Simulation summary

1. amorphous SiO₂ carrying 2.1 O-bound trimethylsilyl groups and 2.1 OH on each square nanometer, etch step (*O)3Si(OSi(CH3)3) + HF(g) + H2O(g) → (*O)2SiF(OSi(CH3)3) + *OH + H2O(g) (HF breaking the Si-O back bond, with H2O as the proton's relay), scission of the 1.61 Å bond at the Si with starting Si-O bonds of 1.59, 1.61, 1.65 and 1.65 Å, in-plane cell area 1.45 nm²: rev-vdW-DF2//r2SCAN+rVV10 (remark: r2SCAN+rVV10 missed its lab check on barriers; a better way to the gas may need less; one patch of a glass that a learned potential made; one site of one small amorphous model; the saddle covers only part of the step) largest forward energy span between any two states of the reaction profile, including desorption 0.93 eV
2. Si0.5Ge0.5(100)-(2×1), with one F on each dimer atom, etch step F2(g) → F (on a further Ge) + F (on a further Si), with the surface's Ge-Si parted (the first reaction of F2 near the Si-Ge back bond of (*Ge)SiF3; once the site has reacted with 2 F2), near the site: one Ge atom starts bonded to Si at 2.36, Ge at 2.43, Ge at 2.44, Ge at 2.45 Å, 1.22 nm² cell: rev-vdW-DF2//r2SCAN+rVV10 (remark: not checked against measurements; one random arrangement of the alloy) E_ads before reaction (negative = bound) -0.09 eV, reaction energy from the separated reactants to the product -7.17 eV
3. m-HfO₂(-111)-supported Mg_2 cluster (bare support), most stable configuration found, no reaction with the surface: r2SCAN+rVV10 (remark: this method missed its lab check; rests on an intact structure that is metastable against reacting with the surface) Eb = [n E_adatom/slab − E_cluster/slab − (n − 1) E_slab]/n 0.07 eV, ΔE for detaching one adatom to infinite separation on the surface 0.15 eV
4. amorphous In-Ga-Zn-O (In:Ga:Zn = 1:4:1), Ga atom (bonded to 4 O; 2.60 Å from the defect) at interstitial H (charge +1; as a hydroxyl; nearest metals Ga at 2.3 Å, In at 2.5 Å, In at 2.5 Å, Ga at 2.6 Å and Ga at 2.8 Å): HSE06 on r2SCAN geometries (remark: such values missed their lab check; a learned potential made the glass) ⁷¹Ga C_Q -8.8 MHz
5. a-Al₂O₃ with F (reconstructed), one impact of a neutral 25 eV Ar atom, impinging along the normal, aimed 0.1 Å from the highest Al, with the line 0.84 Å from an F atom 1.3 Å over the top and 0.10 Å from an Al atom in the top level, surface at 0 K, depths below the host's highest atom (above it negative): r2SCAN molecular dynamics (remark: one trajectory, not a mean; a learned potential made the glass) ΔE_pot at 63.4 fs 12.85 eV, ΔE_pot at 91.9 fs 14.12 eV, ΔE_pot at 120.9 fs 13.57 eV, ΔE_pot at 146 fs 13.04 eV, ΔE_pot at 173.7 fs 12.03 eV, ΔE_pot at 215.4 fs 10.38 eV
6. HfO₂/SiO₂ bilayer on (001)-oriented Si₀.₇₅Ge₀.₂₅ epitaxially strained to the Si lattice, Si atom (bonded to 1 O at 1.65 Å, 1 Br at 2.25 Å, 1 Si at 2.31 Å and 1 Ge at 2.32 Å; bonded to the added Br; 0.8 Å into the Si0.75Ge0.25 from the Si0.75Ge0.25/SiO2 interface at the channel's upper face) at a Si dangling bond (backed by one Ge, one O and one Si) with added Br (charge 0; 0.2 Å into the Si0.75Ge0.25 from the Si0.75Ge0.25/SiO2 interface at the channel's upper face) in a stack: PBEsol ΔSCF on HSE06 geometries (remark: atoms' shifts narrowly missed their lab check; one small model of the interface; the alloy is an ordered stand-in; the frozen core made Si's shifts 12% too large in test molecules) ΔEB(Si 2p) with respect to the mean EB inside the Si₀.₇₅Ge₀.₂₅ without the defect 1.41 eV, initial-state contribution to the Si 2p core-level shift relative to the mean line position inside defect-free Si₀.₇₅Ge₀.₂₅ 0.94 eV, Si 2p final-state shift vs. the average peak position in the interior of the pristine Si₀.₇₅Ge₀.₂₅ 0.47 eV
7. amorphous Ga-Zn-O with Ga:Zn = 1:1, O atom (bonded to 1 Ga and 2 Zn; 2.84 Å from the defect) at interstitial H (charge +1; as a hydroxyl; nearest metals Zn at 2.3 Å, Ga at 2.3 Å, Zn at 2.4 Å, Ga at 2.6 Å and Ga at 2.6 Å): r2SCAN (remark: such values missed their lab check; a learned potential made the glass) ¹⁷O C_Q 4.33 MHz, ηQ 0.61
8. SiH₂* on Si-terminated Mo₃Si(110) precovered with 14.8 Si*/nm², surface cell area 1.35 nm²: RPBE//rev-vdW-DF2 (remark: the same calculation in rev-vdW-DF2 missed its lab check on clean surfaces; the surface itself rearranges; an adsorbed state may be short-lived; the layer has a lower arrangement that the search missed) formation energy (reference species: SiH₄(g), H₂(g)) -0.29 eV, E_ads − E_ads(clean surface), positive if weaker 0.31 eV
9. a vacancy of O at the 180° domain wall on (11-20) in wurtzite ZnO, the armchair inversion boundary, charge 0, one defect per 116 Å² of wall, wall moving held flat: HSE06 on r2SCAN+rVV10 geometries (remark: not checked against measurements) energy barrier for the domain wall to step through the defect in the easier direction 0.957 eV, migration barrier for the domain-wall step through the defect, harder direction 0.959 eV, overall energy barrier for the domain wall to pass the defect, easier direction 1.077 eV, highest overall energy barrier for domain-wall motion past the defect in the harder direction 1.078 eV, domain-wall propagation barrier in the absence of the defect, at equal wall area 0.965 eV
10. amorphous In-Zn oxide (In:Zn = 1:3), Zn atom (neighbours O at 1.88, 1.90 and 1.93 Å; nearest metal Zn at 2.95 Å; 2.45 Å from the defect) at an O vacancy (charge +2; the missing O was bonded to 4 Zn; nearest metals Zn at 1.9 Å, Zn at 2.1 Å, Zn at 2.4 Å, Zn at 2.9 Å and Zn at 2.9 Å): r2SCAN (remark: such values missed their lab check; a learned potential made the glass) ⁶⁷Zn quadrupole coupling constant (C_Q) 51.9 MHz, ηQ 0.33
11. WSe₂ multilayer of 6 layers in the AbA BcB AbA CaC BcB CaC stacking order, registry given bottom first, anions in caps: rev-vdW-DF2 (remark: not checked against measurements) a (constrained to the monolayer lattice constant aML) 3.299 Å, potential step (top vacuum minus bottom vacuum) 53.3 mV, perpendicular 2D polarization P⊥ (positive from bottom to top) 0.472 pC/m
12. zb-AlN:Mg,Sn with Mg on 25% and Sn on 25% of cation sites, relaxed lattice parameters and positions (zero stress), one Al₂₄Mg₁₂Sn₁₂N₄₈ SQS, no configurational averaging: HSE06 on r2SCAN+rVV10 geometries (remark: this method missed its lab check) computed band-gap energy (counting any defect levels) 2.15 eV
13. clean Ir(111), C atom (bonded to 3 H and C; one of 4 alike) of intact adsorbed Zr(NEtMe)4, 0.63 nm⁻² coverage: r2SCAN ΔSCF on r2SCAN+rVV10 geometries (remark: not checked against measurements) initial-state part of the C 1s shift (relative to C bonded to 3 H and C in gaseous Zr(NEtMe)4, after adding the adsorbate-free surface's work function) 1.66 eV
14. otherwise bare Si(001)-2×1 with one P atom in the nearest like top site that isn't bonded to the site, reaction SiH2Cl* → SiH2* + Cl* (decomposition of an adsorbed fragment; the group's Cl moves to a surface Si atom that is three or more bonds from its site, and its Si atom bonds to a surface Si atom that is two bonds from its site) at the two atoms of one dimer (Si-SiH2Cl and Si-Cl), 2.36 nm² surface cell: HSE06-D3(BJ)//r2SCAN+rVV10 (remark: r2SCAN+rVV10 missed its lab check on barriers; a state with two lone dangling bonds may have a lower, spin-polarized form; may be too high, as neighbouring dimers tilt alike at a saddle; the reference surface relaxed to a lower form) activation barrier 0.69 eV
15. wurtzite GaN (P63mc), Ca on Ga's site next to Sc on Ga's site, charge -1, atom: Sc with 4 N at 2.00 to 2.09 Å, part of the defect: PBEsol ΔSCF on r2SCAN geometries (remark: such values missed their lab check, which had only other elements) Sc 2p BE shift referenced to the scandium-on-gallium defect with charge 0 -0.64 eV
16. ZrCpCl3* + AlI₂* → ZrCpCl2* + AlClI₂* on Al-terminated D0_23-ZrAl₃(110): harmonic transition-state theory on optB88-vdW//rev-vdW-DF2 (remark: the same calculation in rev-vdW-DF2 missed its lab check on barriers) log10 of the site-normalized forward rate constant in s⁻¹ at unit coverages, 200 °C 9.7, log10 of the site-normalized forward rate constant in s⁻¹ at unit coverages, 300 °C 10.2, log10 of the site-normalized forward rate constant in s⁻¹ at unit coverages, 400 °C 10.5, log10 kb (s⁻¹ per site, unit coverages) at 300 °C 6.7
17. ligand redistribution GeH₃Cl(g) + BH₃(g) → GeH₄(g) + BH₂Cl(g): transition-state theory with Eckart tunneling on PW6B95-D3(BJ)//ωB97X-D3(BJ) (remark: not checked against measurements) log10(k∞/cm³ molecule⁻¹ s⁻¹) at 100 °C -17.4, log10(k∞/cm³ molecule⁻¹ s⁻¹) at 200 °C -16.4, log10(k∞/cm³ molecule⁻¹ s⁻¹) at 300 °C -15.7, log10(k∞/cm³ molecule⁻¹ s⁻¹) at 400 °C -15.2
18. hexagonal lanthanum sesquioxide (P-3m1, trigonal), (Hf_La + Hᵢ) complex, charge -1, spin 1/2, about Cs symmetry, nucleus: La with 7 O at 2.32 to 2.79 Å, 3.86 Å from the atom with the most spin, mean of 2 alike: PBEsol on HSE06 geometries (remark: hardly checked against measurements for such a metal; a lower, rearranged state exists; the cell is far too small for this state; the orbital term is left out, and may be large; the isotropic part lacks core polarization) isotropic HFCC for lanthanum-139 21.3 MHz, lanthanum-139 axial hyperfine parameter b (with A∥ = a + 2b) -0.39 MHz
19. the reaction Ni(iPr-dad)2* → Ni(iPr-dad)* + iPr-dad* on Al/Ni-terminated NiAl(110) precovered with 4.9 C2H5 per nm², 1.64 nm² cell, iPr-dad: 1,4-diisopropyl-1,4-diazabutadiene: rev-vdW-DF2 (remark: this method missed its lab check on clean surfaces' barriers; a lower path may have been missed) Ea from the adsorbed reactant 2.59 eV, TS energy vs. gas-phase reactant 1.80 eV
20. F diffusion along the (10-12)[1-210] symmetric tilt grain boundary in hcp Ru: r2SCAN (remark: this method missed its lab check) energy of substitutional F above the most favourable F configuration there 0.00 eV, energy difference between the substitutional F–vacancy pair on Ru sites and the most stable state of F there 0.45 eV, ΔE(F_i) relative to the most stable F state there 0.41 eV
21. interstitial O atom in the vicinity of the a-HfO₂/a-InGaZnO₄ interface, 5.5 Å from interface 2 in a-HfO₂, coordinated by 2 Hf and 1 O in the +2 charge state and by 3 Hf in the -2 charge state: HSE06 (remark: one site in one model; the defect moves or rebonds away from this site; not converged with the cell's size; this method missed its lab check; includes rebonding) offset ΔQ of the potential energy minima in the configuration coordinate diagram, 0/-2 17.5 amu^½ Å
22. amorphous In-Zn oxide (In:Zn = 1:2), In atom (bonded to 6 O; to 5 O without the defect; 2.68 Å from the defect) at interstitial H (charge -1; as a hydroxyl; nearest metals Zn at 2.4 Å, In at 2.5 Å, Zn at 2.6 Å, In at 2.7 Å and Zn at 2.7 Å): LAK on r2SCAN geometries (remark: such values missed their lab check, which had only other elements; a learned potential made the glass; it may ionize in a larger cell; metals trap two of the electrons, and in HSE06 such forms are almost never as stable as charge +1) QCC C_Q for In-115 207 MHz
23. hydroxylated monoclinic ZrO2(-111), with 4.5 bridging OH per nm², C atom (bonded to 2 H and 2 C; one of 2 alike) of intact adsorbed Ru(EtCp)2, coverage 0.75 per nm²: r2SCAN on r2SCAN+rVV10 geometries Q_Bader of C (ground state) 0.05 e, Bader charge of C with the core hole (hole charge included) -1.10 e, adsorbate's uptake of Bader electrons in response to core ionisation (overstates the charge transfer) 0.06
24. cubic Al (aluminium) (Fm-3m, cubic), random substitution of aluminum by silver, 12.0 defects per 100 lattice sites: PBEsol r.m.s. atomic displacement √⟨u²⟩ relative to the lattice sites 0.02 Å, largest eigenvalue of the strain tensor relative to the volume-matched perfect crystal, in any cell, accurate to within 2 points 1.3 %